DFT results

[AM05] orthorhombic PtPdGe2 [Pmn2_1, #31], (100) face, 7.3 Å thick: theoretical bandgap energy = 0.00 eV
[PBEsol] rhombohedral TaSiC2 [R3m, #160], (11-20) face, 9.6 Å thick: average DOS within approximately ±0.2 eV of the Fermi level = 0.247 states/eV per atom
[PET-OMat-S+D3(BJ) (machine-learned potential)] rhombohedral ordered Hg0.5Zn0.5Te [R3m, #160], (11-20) face, 8.9 Å thick: specific surface energy = 0.31 J/m²
[LDA] WMoTe4 [C2/m], sheet, 2 layers: electron affinity = 4.02 eV